At the r²SCAN+rVV10 level, a (110)-oriented Al(OH)2I·2H2O surface (C2/c) (outermost layer H, subsurface I) shows a filled surface states above valence top of 0.42 eV and a tensile surface stress averaged over directions of 0.6 N/m.